r²SCAN+D3(BJ) predicts that monoclinic ThSrBr6 (C2/m) has a mean Sr-site bond distance (CN = 6) of 3.045 Å.
HSE06 predicts that monoclinic Au2Sr4AsP (P2/m) has a mean Sr-site bond distance (CN = 6) of 3.209 Å.
HSE06 gives Sr6S5Te (C2/m) a mean Sr-site bond distance (CN = 6) of 3.078 Å.
r²SCAN gives SrTa2O6 (C2/m) a mean Sr-site bond distance (CN = 6) of 2.514 Å.